Calculated properties

Sc3B2H4 (R-3m) | GGA-PBE | E_f -0.69 eV/atom
U2O2Se (P-3m1) | HSE | theoretical band-gap energy 0.25 eV